Computed values

CsCOF3 (cesium trifluoromethoxide) [P2_1/c], neutral V_F center (4-fold site), 24-site supercell by DD-r²SCANH → computed widest gap near the Fermi level 7.162 eV, computed gap between filled and empty levels 7.162 eV, net spin moment of the cell 1 μB, largest spin moment on one atom 0.356 μB
Al2Ga3P3Sb2 [R3m], Ge_Al center (next to 4 P), Ge doping level: 25% by GGA-PBEsol → density of states within about 0.4 eV of the Fermi level 0.109 states/eV per atom
Ag3MgCa2 [P-3m1] by PET-OMAD-S (machine-learned potential) (remark: without LO-TO splitting) → highest zone-center phonon 213 cm-1
MnMoTa2 [P4/mmm], (110)-oriented surface, 4.4 Å thick by r²SCAN → magnetic moment 0.68 μB/atom